## F4HgSr (P4/mmm), cell parameters taken from CaHgF4
HSE results
avg. NN distance r_NN: 2.381 Å
avg. NN distance at the Sr site (8 neighbors): 2.418 Å

## C4PbSi4Sn (P3m1), cell parameters taken from GeSi4C4Sn
GGA-PBEsol results
avg. NN distance r_NN: 1.931 Å
avg. NN distance at the Pb site (3 neighbors): 2.674 Å

## CdInGaTe2S2 (P1), on the lattice of ZnInGaTe2S2
r²SCAN results
avg. NN distance r_NN: 2.435 Å
avg. NN distance at the Cd site (4 neighbors): 2.653 Å

## CaSe2 (C2/c), cell parameters taken from SrSe2
HSE results
avg. NN distance r_NN: 2.660 Å
avg. NN distance at the Ca site (8 neighbors): 3.204 Å

## CdSe7Y4 (Cm), cell parameters taken from MgY4Se7
GGA-PBEsol results
avg. NN distance r_NN: 2.775 Å
avg. NN distance at the Cd site (6 neighbors): 2.788 Å

## KNa2Sb (Fm-3m), under biaxial strain of +1.6% in the (001) plane, other dimensions fixed
GGA-PBEsol results
avg. NN distance r_NN: 3.364 Å
shortest Na–neighbor distance in the first coordination shell: 3.364 Å
maximum first-shell Na–neighbour separation r_max: 3.364 Å

## orthorhombic PtSi, +2% [001] uniaxial strain, lateral dimensions fixed
r²SCAN results
avg. NN distance r_NN: 2.421 Å
shortest Si–neighbor distance in the first coordination shell: 2.421 Å
maximum first-shell Si–neighbour separation r_max: 2.878 Å

## AsCdPt5 (P4/mmm), cell parameters taken from CdPt5P
r²SCAN results
avg. NN distance r_NN: 2.568 Å
avg. NN distance at the As site (8 neighbors): 2.483 Å

## Cl2La2OS3Sn2 (Pm), cell parameters taken from La2Pb2S3OCl2
GGA-PBEsol results
avg. NN distance r_NN: 2.589 Å
average first-shell bond length around the Sn site: 2.683 Å

## PtTe5 (P2/m), +1.12% shear deformation between [010] and [100]
r²SCAN results
avg. NN distance r_NN: 2.775 Å
shortest Pt–neighbor distance in the first coordination shell: 2.720 Å
maximum first-shell Pt–neighbour separation r_max: 2.734 Å

## Co2Si (P-62m), on the lattice of Pd2Si
r²SCAN results
avg. NN distance r_NN: 2.477 Å
average first-shell bond length around the Co site: 2.691 Å

## GeV (P213), cell parameters taken from TaGe
r²SCAN results
avg. NN distance r_NN: 2.551 Å
avg. NN distance at the V site (13 neighbors): 2.923 Å

## NaLiZnSnSe4 (Pc), on the lattice of NaLiZnGeSe4
r²SCAN results
avg. NN distance r_NN: 2.481 Å
avg. NN distance at the Sn site (4 neighbors): 2.526 Å

## AlCNb2 (R-3m), under biaxial strain of +3% in the (0001) plane, other dimensions fixed
r²SCAN results
avg. NN distance r_NN: 2.397 Å
shortest Nb–neighbor distance in the first coordination shell: 2.204 Å
maximum first-shell Nb–neighbour separation r_max: 2.204 Å

## GePb (P3m1), cell parameters taken from SnGe
GGA-PBEsol results
avg. NN distance r_NN: 2.585 Å
avg. NN distance at the Pb site (4 neighbors): 2.678 Å

## CaSeTe3Zn3 (R3m), under biaxial strain of +1.6% in the (0001) plane, other dimensions fixed
r²SCAN results
avg. NN distance r_NN: 2.640 Å
shortest Zn–neighbor distance in the first coordination shell: 2.478 Å
maximum first-shell Zn–neighbour separation r_max: 2.715 Å

## Sc2TiN3 (Immm), on the lattice of Sc2ZrN3
r²SCAN results
avg. NN distance r_NN: 2.233 Å
avg. NN distance at the Ti site (6 neighbors): 2.225 Å

## Al3PSb2 (I-4m2), under biaxial strain of +1% in the (110) plane, other dimensions fixed
r²SCAN results
avg. NN distance r_NN: 2.562 Å
shortest Al–neighbor distance in the first coordination shell: 2.470 Å
maximum first-shell Al–neighbour separation r_max: 2.655 Å

## S5SeSn2Zr (P3m1), cell parameters taken from TiSn2S5Se
r2SCAN+D3(BJ) results
avg. NN distance r_NN: 2.561 Å
avg. NN distance at the Zr site (6 neighbors): 2.599 Å

## tetragonal PbTiO3 (P4mm), +1.5% shear strain between [001] and [100]
r²SCAN results
avg. NN distance r_NN: 1.978 Å
shortest Pb–neighbor distance in the first coordination shell: 2.468 Å
maximum first-shell Pb–neighbour separation r_max: 2.841 Å

## In2AlP2As (P3m1), +1% biaxial strain in the (0001) plane, other dimensions held
r²SCAN results
avg. NN distance r_NN: 2.487 Å
shortest Al–neighbor distance in the first coordination shell: 2.365 Å
maximum first-shell Al–neighbour separation r_max: 2.520 Å

## Sc4Ga2N (I4/mmm), on the lattice of Y4Ga2N
GGA-PBEsol results
avg. NN distance r_NN: 2.460 Å
average first-shell bond length around the Sc site: 2.277 Å

## Zr2AgSi (P4/mmm), on the lattice of Zr2AgAl
r²SCAN results
avg. NN distance r_NN: 2.912 Å
avg. NN distance at the Si site (12 neighbors): 2.928 Å

## B3In2P2Sb3 (Imm2), cell parameters taken from In2B3As2Sb3
r²SCAN results
avg. NN distance r_NN: 2.345 Å
avg. NN distance at the P site (2 neighbors): 2.196 Å